With RPBE//r2SCAN+rVV10, we obtain for the reaction Si-H* + SiH(NMe2)3 → Si-SiH(NMe2)2* + HNMe2 (ligand exchange on a hydrogen-ended surface) on H:Si0.5Ge0.5(100)-2×1 (two H per dimer, one on each atom) (1.22 nm² supercell) (remark: not checked against measurements; includes a rearrangement after desorption; one random arrangement of the alloy) a desorption energy of the gaseous product of -0.81 eV.

With ωB97M-V//r2SCAN+rVV10, we obtain for SiH3(NSi2H6) adsorbed on amorphous SiO2 film surface with an areal OH density of 4.1/nm² (surface cell area 1.45 nm²) (remark: not checked against measurements; one patch of a glass that a learned potential made; the slab has a lower form) an energy of molecular adsorption, with negative values meaning bound of -0.78 eV.

With DFT-HSE06, we obtain for O-deficient site (V_O) with 2 H added, close to the a-Al2O3/a-InGaZn4O7 interface (in the amorphous InGaZn4O7, 2.2 Å away from interface 1) (remark: one site in one model; a lower structure may be missing; the passivant doesn't stay bonded at the defect; includes a wider rearrangement of the stack; not checked against measurements) a binding energy (positive if bound) relative to 2 separate atoms of interstitial H 6.9 Å into the amorphous InGaZn4O7, Fermi level at the VBM of amorphous InGaZn4O7 of -1.32 eV and a H binding energy, positive when bound, referenced to 2 separate H_i 6.9 Å into a-InGaZn4O7, EF at mid-gap of a-InGaZn4O7 of -1.32 eV.

Calculations on the gas-phase ion-pair formation e⁻ + HfH(NMe2) → HfH⁺ + NMe2⁻ + e⁻ with ωB97M-V//ωB97X-D3(BJ) (remark: not checked against measurements; the spin-orbit correction may lower a closed shell slightly too much; spin-contaminated) yield a minimum energy thermochemically required for the reaction at 0 K of 10.32 eV.

With DFT-PBEsol, we obtain for Cu4 adsorbed on single-layer 1T-HfS2 (minimum-energy configuration found, non-reacted with the surface) (remark: the same calculation in r2SCAN+rVV10 missed its lab check) an Eb/n relative to isolated adatoms (positive = attractive) of -0.40 eV, a dissociation energy for loss of one atom as an isolated adatom of -0.04 eV, a formation energy per atom relative to the bulk metal of 1.19 eV, an energy released per atom on forming the adsorbed cluster from free gas-phase atoms (positive if exothermic) of 2.88 eV and an E_frag (2 + 2 atoms, fragments adsorbed) of -0.14 eV.

With LAK on r2SCAN geometries, we obtain for a Ga atom (bonded to 3 O; to 4 O without the defect; 1.34 Å from the defect) at an O vacancy holding one H (charge -1; as H on metal; the missing O was bonded to 1 In, 2 Ga and 1 Zn; nearest metals Ga at 1.3 Å, In at 1.7 Å, Zn at 2.7 Å, Ga at 3.1 Å and Zn at 3.3 Å) in amorphous In-Ga-Zn oxide (In:Ga:Zn = 2:1:3) (remark: such values missed their lab check; a learned potential made the glass; metals trap two of the electrons, and in HSE06 such forms are almost never as stable as charge +1) a ⁷¹Ga QCC (C_Q) of 18.3 MHz.

With HSE06 on r2SCAN geometries, we obtain for an In atom (bonded to 5 O; to 4 O without the defect; 3.94 Å from the defect) at an O vacancy holding one H (charge -1; as H on metal; the missing O was bonded to 1 In and 2 Zn; nearest metals In at 1.7 Å, Zn at 1.8 Å, Zn at 1.9 Å, Zn at 2.5 Å and Zn at 3.2 Å) in underdense amorphous InGaZnO4 of density 5.24 g/cm³ (remark: such values missed their lab check, which had only other elements; a learned potential made the glass; metals trap two of the electrons, and in HSE06 such forms are almost never as stable as charge +1; the sign means little, as η is near 1) a ¹¹⁵In C_Q of -201 MHz.

With one-shot HSE06 on r2SCAN+rVV10 orbitals and geometries, we obtain for a free-standing (001) film of 6 cation layers cut from monoclinic (P21/c) HfO2 (at -1.5% biaxial strain, bare) (remark: not checked against measurements) a surface energy (mean of both faces, relative to the equally strained crystal) of 1.55 J/m², an E_rel (ref. bulk m-phase, P21/c, at zero strain) of 434.4 meV per cation and an E_bulk(parent crystal, same strain) − E_bulk(monoclinic P21/c, unstrained) of 22.1 meV per cation.

With DFT-r2SCAN, we obtain for Si at the Σ5 (310)[001] symmetric tilt grain boundary in bcc Mo (one solute atom per 0.78 nm²) (remark: only its sign was checked against measurements) a Rice-Wang change in work of separation per solute atom, solute left in its as-cleaved position (negative if embrittling) of -1.02 eV and a change in ideal work of separation per area, solute remaining where cleavage leaves it of -0.21 J/m².

Calculations on (CH3)3CN(ads) on the mixed Mo–Si termination of tetragonal MoSi2(110) with rev-vdW-DF2 (remark: this method missed its lab check) yield a formation energy referenced to gas-phase CH4, NH3 and H2 of 1.22 eV.

Calculations on the aqueous cleavage of the Si-O bond of Si(NHSiH3)(OSiH3)(OH)-OSiH3 (a cluster model of silicon oxynitride) by OH⁻ (3 further explicit waters, etchant at 1 mol/L, associative path) with ωB97M-V/C-PCM//B3LYP-D4 (remark: this method missed its lab check) yield a Gibbs energy change ΔG for forming the prereaction complex from the separated reactants at 25 °C of -10.1 kJ/mol, a G(TS1) − G(separated reactants) for Si–O bond formation with H transfer at 25 °C of 33.6 kJ/mol, a ΔG(INT) vs. separated reactants (adduct, 25 °C) of -4.6 kJ/mol, a G(TS2) − G(separated reactants) for the Si–O bond-breaking step at 25 °C of 22.6 kJ/mol and a Gibbs energy ΔG of the post-reactive complex relative to the reactants at infinite separation (25 °C) of -12.7 kJ/mol.

With one-shot HSE06 on r2SCAN+rVV10 orbitals and geometries, we obtain for a T-phase (P42/nmc) HfO2 (101) film with 6 layers of metal ions and vacuum on both sides (orientation given for a 3.6 × 3.6 × 5.2 Å bulk cell, uncapped, indium doping in the outermost cation plane, 2 In in place of Hf with 1 oxygen vacancy per 45 Å² cell) (remark: not checked against measurements; includes the doped film's leaving its phase; the k-mesh can miss a band edge) an ionisation energy at the face closer to the dopants of 7.76 eV, an E_vac − E_VBM at the far surface of 5.71 eV, an electron affinity (E_vac − EC), near-dopant face of 3.79 eV, an electron affinity (EA) at the face farther from the dopants of 1.74 eV and a computed E_gap (counting any surface states) of 3.97 eV.

With DFT-r2SCAN, we obtain for a free-standing 2.28 nm thick (110) film of Cu (Fm-3m) (18 atomic layers, 300 K, current along [001]) (remark: not checked against measurements) a G_ball/W of 28.5 G₀/nm, a Sharvin conductance per unit cross section GSh/A of 0.969 ×10¹⁵ S/m², a ballistic conductance per unit area relative to bulk of 0.875 and an electrical conductivity normalized to the bulk value for the same constant relaxation time of 0.797.

With a mean-field microkinetic model on r2SCAN+rVV10//rev-vdW-DF2 (worse than guessing on published processes), we obtain for Ru(0001) surface under thermal ALD of Ru with Ru(CO)5, O3 and H2 supplied in turn (doses: 10 Pa for 2 s then 100 Pa for 10 s then 100 Pa for 10 s, with 5 s purges) (remark: this model missed its lab check; the model has no sink for the precursor's carbon, so any that stays limits growth; unlimited, CVD-like growth from an endless supply of gas, with solid C favoured) a net areal density of Ru atoms added per cycle at 300 °C of 31000 atoms/nm² and a net areal density of Ru atoms added per cycle at 400 °C of 130000 atoms/nm².

Calculations on wurtzite AlN with Mg on 12.5% of the cation sites and Hf on 12.5% of the cation sites, with the dopants filling adjacent basal planes in turn (stress-free, Al36Mg6Hf6N48 cell) with DFT (LDA) yield an open-circuit longitudinal sound velocity along the c axis of 8.59 km s⁻¹.

Calculations on aqueous In-O scission with HF as the etching species (In(OH)F(H2O)-OIn(OH)2(H2O) cluster for In2O3) (1 M etchant, 3 more waters treated explicitly, bond from the metal to the incoming group forms first) with B3LYP-D4/C-PCM (remark: this method missed its lab check; the metal has fewer neighbors than in many solids, so may react far more easily than its film; the metal may hold too few waters; ωB97M-V's barriers on metals are below measured ones; forms with a further bridge, which can be much lower, were left out) yield a free energy difference at 25 °C between the two points that fix the ωB97M-V barrier (upper minus lower) of 40.7 kJ/mol.